Simulation summary

- a free-standing (112) film of 4 cation layers cut from tetragonal (P42/nmc) HfO2, indexed on a 3.6 × 3.6 × 5.2 Å cell, bare: r2SCAN+rVV10 (remark: not checked against measurements) energy of the parent bulk crystal relative to the bulk monoclinic (P21/c) phase 127.8 meV per cation
- unsupported 6-cation-layer (101) slab cleaved from ferroelectric o-Hf0.5Zr0.5O2 (Pca21), P ∥ c, alternating Hf/Zr planes, unpassivated: one-shot HSE06 on r2SCAN+rVV10 orbitals and geometries (remark: not checked against measurements) energy of the parent bulk crystal relative to the bulk monoclinic (P21/c) phase 66.1 meV per cation
- unsupported 8-cation-layer (001) slab cleaved from ferroelectric o-ZrO2 (Pca21), polar axis [001], clean surfaces, cell relaxed in plane, unrelaxed areas, surfaces named by the polarization before relaxation: r2SCAN+rVV10 (remark: not checked against measurements) energy of the parent bulk crystal relative to the bulk monoclinic (P21/c) phase 34.8 meV per cation